Calculated properties

the gas-phase dissociative ionization e⁻ + VO2Cl → VOCl⁺ + O + 2 e⁻ by CCSD(T)//ωB97X-D3(BJ) (remark: not checked against measurements; some of this molecule's thresholds have a large triples correction) → Eth (thermochemical, 0 K) 14.47 eV
one Zr atom on free-standing monolayer 1H-MoS2 with three empty S columns about one ring, where it lands, in a periodic sheet of 75 atoms by r²SCAN+rVV10 → highest occupied level relative to vacuum on the atom side -5.40 eV, E_LUMO − E_vac (atom side) -4.88 eV
AlMe3 adsorbed on α-cristobalite SiO2(101) with 4.9 OCH3 per nm², coverage 0.61 per nm², reacted: split into AlC2H6 (on O) and C2H6 (with CH3 from the surface, unbound), 1 Al-C bond opened by HSE06-D3//r²SCAN+rVV10 (remark: not checked against measurements; counts from the monomer, though the vapour can be largely dimers; other products may be lower) → reactive chemisorption energy, gas-phase reference (negative = exothermic) -3.18 eV
bare W(110) surface, O atom (bonded to N, and to W of the surface) of intact adsorbed NO, coverage 0.88 per nm² by PBEsol ΔSCF on r²SCAN+rVV10 geometries (remark: not checked against measurements; at best metastable, as a reacted form is lower) → O 1s binding energy shift relative to O bonded to 2 H in gas-phase H2O, with the work function of the adsorbate-free surface added -3.99 eV
hydroxylated (0001) slab of wurtzite ZnO (bridging OH: 5.6 nm⁻²), surface Zn atom (bonded to 3 O, and to N of the adsorbate; 1.1 Å below the adsorbate-free surface's top heavy atom) beside the adsorbed product of the step OH* + aniline → NHPh* + H2O, coverage 0.92 per nm² by r²SCAN ΔSCF on r²SCAN+rVV10 geometries (remark: the slab has an unscreened polarization field; the product may have lower forms) → ΔBE_final(Zn 2p3/2) vs. substrate peak 0.01 eV
reaction TaCp(NH)(CO)* → TaCpN(CO)* + H* on N-terminated ε-TaN(10-11) by optB88-vdW//rev-vdW-DF2 (remark: this method puts whole depositions too far uphill) → reaction energy with each species adsorbed separately -0.31 eV
alpha-GaN, Si replacing N (Si_N), net spin 2 μB at charge +1 and 1 μB at charge 0 by HSE (remark: one charge is never the lowest (negative U); the same atoms are lower as another defect) → total mass-weighted distortion ΔQ (+1/0) 1.55 amu^½ Å, maximum atomic displacement between charge states +1 and 0 0.10 Å
beta-Sn twin boundary with twin plane (312) by r²SCAN (remark: this method missed its lab check; r2SCAN puts another bulk phase lower; may depend on the cell's size; sensitive to the k-points) → GB energy 0.160 J/m^2, boundary excess volume Vxs per unit area 0.22 Å
V3Al (space group Pm-3n) by optB88-vdW//rev-vdW-DF2 (remark: has imaginary modes) → harmonic formation enthalpy at 298 K -0.126 eV per atom
cubic BAs, B vacancy, charge -3, no free-carrier scattering by PBEsol (partly with r²SCAN force constants) + T-matrix and Boltzmann transport (remark: the same calculation in r2SCAN missed its lab check on dopants that give free carriers; from a small supercell, whose images affect the defect strongly; a lower structure may have been missed; this charge state may not be the stable one) → concentration of defects at which the phonon thermal conductivity at 300 K falls by 10% 3.5e+17 per cm³, concentration of defects at which the phonon thermal conductivity at 300 K falls by 50% 3.7e+18 per cm³
Cd3In (space group Pm-3m) by RPBE (remark: not checked against measurements; the lattice has imaginary phonons at 295 K in one or more functionals) → squared Drude plasma energy 70.7 eV²
Ga2O3 (space group C2/m), β-gallia-type structure, axes b < c < a, β = 104°, in uniaxial strain normal to (001), lateral lattice held by r²SCAN → minimum acoustic wave modulus ρv_min² (7.5% strain in tension) 16.2 GPa, minimum acoustic wave modulus ρv_min² (9% strain in tension) 4.4 GPa
H3PO4-promoted hydrolytic cleavage of the Si(NH2)2-NH bond (Si–N) in cyclic Si(NH2)2NH(SiH2NH)2 (a cluster model for silicon nitride) in water, 3 further explicit waters, etchant at 1 mol/L, associative path by r²SCAN-D4/SMD//B3LYP-D4 (remark: this method missed its lab check) → G_rel of the 4th TS (H transfer, 25 °C, zero at separated reactants) -30.5 kJ mol⁻¹, ΔG of adduct intermediate IM4 with respect to the separate reactants at 25 °C -38.8 kJ mol⁻¹, G_rel of the 5th TS (Si-N bond scission, T = 25 °C, referenced to separated reactants) -27.3 kJ mol⁻¹, free energy of the product complex with respect to the isolated reactants at 25 °C -94.2 kJ mol⁻¹
H_i near the a-HfO2/a-InGa3Zn2O8 interface, 4.9 Å into the amorphous InGa3Zn2O8 from interface 1, bonded to 1 O at charge +1, bonded to 1 Ga + 1 Zn at charge -1 by HISS (remark: one site in one model; one charge is only metastable; a charge may be bound only by the small cell; its depth differs with its charge; the same calculation in HSE06 missed its lab check) → (+1/0) charge transition level above the VBM of amorphous InGa3Zn2O8 6.68 eV
amorphous oxide with a metal composition of In:Ga:Zn = 1:3:6, O atom (bonded to 1 Ga and 2 Zn; 2.69 Å from the defect) at an O vacancy holding one H (charge +1; as H on metal; the missing O was bonded to 1 Ga and 2 Zn; nearest metals Ga at 1.8 Å, Zn at 1.9 Å, Zn at 2.3 Å, Zn at 2.6 Å and Ga at 3.3 Å) by HSE06 on r²SCAN geometries (remark: such values missed their lab check; a learned potential made the glass) → ¹⁷O quadrupole coupling constant (C_Q) 3.99 MHz
zinc-blende GeSi, interstitial H (H_i), with the pure elements as reservoirs by HSE (remark: not checked against measurements) → midgap formation energy 1.49 eV, most stable charge state with the Fermi level at midgap -1 e, formation energy at the VBM for charge state +1 1.05 eV, formation energy at the VBM for charge state -1 2.04 eV
polar Pca2₁ ZrO2 containing Gd on 6.25% of cation sites together with compensating O-site vacancies on 1.56% of O sites, (001) film at +2% biaxial strain, one quasi-random Zr30Gd2O63 cell, uniform polarization reversal with oxygen crossing the cation planes, through Pbcm by DFT-LDA (remark: the same calculation in r2SCAN+rVV10 missed its lab check; real films switch at far lower fields) → intrinsic Ec from the steepest slope of the path (forward) 15.4 MV/cm, Ec,int from the path's maximum slope, backward direction 13.9 MV/cm
pristine Pt(111), reaction Ru(tmm)(CO)3 → C7H5O3Ru* + H* (by C-H scission; Ru(tmm)(CO)3 = tricarbonyl(trimethylenemethane)ruthenium) at a full inhibitor layer of butanethiol (bound by BuSH → C4H9S* + ½ H2; 5.4 per nm²), less one molecule per cell,, 1.67 nm² cell by rev-vdW-DF2//r²SCAN+rVV10 (remark: not checked against measurements; an unconfirmed saddle) → ETS − E(separated reactants) 0.94 eV, reaction barrier from the adsorbed state 1.45 eV, increase in TS energy caused by the inhibitor, relative to the uninhibited surface, each at its best site 3.26 eV
polar orthorhombic (Pca21) Hf0.5Zr0.5O2 with La on 6.25% of the cation sites, Ge on 3.12% of the cation sites and compensating vacancies on 1.56% of the O sites, stress-free, one quasi-random Zr15Hf14La2GeO63 cell by HSE (remark: not checked against measurements) → average ion-clamped dielectric constant ε∞ 4.47
pair of neutral P atoms in vacuum, lowest electronic state found, relative to the separate atoms by scalar-relativistic r²SCAN (remark: not checked against measurements) → interaction energy ΔE_int at 0.4 Å 1108.3 eV, interaction energy ΔE_int at 0.45 Å 812.1 eV, interaction energy ΔE_int at 0.5 Å 598.5 eV, interaction energy ΔE_int at 0.6 Å 343.4 eV, interaction energy ΔE_int at 0.7 Å 211.1 eV, interaction energy ΔE_int at 0.8 Å 137.0 eV
SiF4 adsorbed on C49 TiSi2(021) with Si termination (a < c < b setting) by r²SCAN+rVV10//rev-vdW-DF2 (remark: the same calculation in rev-vdW-DF2 missed its lab check on binding energies) → adsorption free energy in the harmonic approximation at 200 °C and 10 Pa 0.85 eV, adsorption free energy in the harmonic approximation at 300 °C and 10 Pa 1.06 eV, adsorption free energy in the harmonic approximation at 400 °C and 10 Pa 1.26 eV
the gas-phase dissociation Hf(OMe)4(CO)⁺ → Hf(OMe)4⁺ + CO by ωB97M-V//ωB97X-D3(BJ) (remark: not checked against measurements) → dissociation energy at 0 K 0.53 eV
gas-phase dissociative electron attachment e⁻ + AlMe2(OPh) → AlMe(OPh) + CH3⁻ by PBE0-D3(BJ)//ωB97X-D3(BJ) (remark: not checked against measurements) → Eth (thermochemical, 0 K) 3.48 eV
two-atom system of uncharged Y and Lu in free space, lowest electronic state found by scalar-relativistic r²SCAN → highest occupied molecular orbital energy at a separation of 0.8 Å -4.53 eV, highest occupied molecular orbital energy at a separation of 0.9 Å -4.21 eV, highest occupied molecular orbital energy at a separation of 1 Å -4.28 eV, highest occupied molecular orbital energy at a separation of 1.1 Å -3.87 eV, highest occupied molecular orbital energy at a separation of 1.2 Å -3.56 eV, highest occupied molecular orbital energy at a separation of 1.3 Å -3.64 eV